Calculations on K1 La1 Pa1 S4 (space group Imma, No. 74) with r2SCAN+rVV10 shifted to the HSE06 gap yield a calculated energy difference ΔE (absorption onset minus band gap) of 0.08 eV, a direct-transition absorption onset at α = 10 × 10⁴ cm⁻¹ of 4.51 eV, a direct optical absorption coefficient α at λ = 589 nm of 2.4 per μm and an ideal solar cell efficiency for a 0.5 μm thick absorber with direct absorption only of 19.0 %.
Calculations on Ca4 P2 Se1 (space group Fd-3m, No. 227) with r2SCAN + spin-orbit coupling yield a r2SCAN gap with SOC of 1.65 eV.
With r²SCAN, we obtain for Al4 Hf3 Ti2 (space group C2/m, No. 12) a ⟨V_Bader⟩(Hf) of 17.8 Å^3, a ⟨V_Bader⟩(Ti) of 13.5 Å^3 and a ⟨V_Bader⟩(Al) of 20.8 Å^3.
With r2SCAN+rVV10, we obtain for Bi1 N1 Sr4 Te1 (space group Cmcm, No. 63) a stiffness coefficient c11 of 83.6 GPa, a stiffness coefficient c12 of 19.8 GPa, a stiffness coefficient c13 of 22.0 GPa, a stiffness coefficient c22 of 84.5 GPa, a stiffness coefficient c23 of 20.9 GPa and a stiffness coefficient c33 of 82.5 GPa.